Computed values

Formula; Case; Functional; Remark; d(Ta–Br) of the new bond in the product [Å]
amorphous Ta2O5 with 4.7 OH per nm²; etch step *Ta + *OH + HBr(g) → *Ta-Br + H2O(g) (HBr turning OH into H2O), at a site with one Ta that starts bonded to O at 1.86, O at 1.90, O at 1.93, O at 1.97, O at 2.16 and O at 2.17 Å, 1.27 nm² cell; r2SCAN+rVV10; "one patch of a glass that a learned potential made; the surface is metastable, as it has a lower form"; 2.55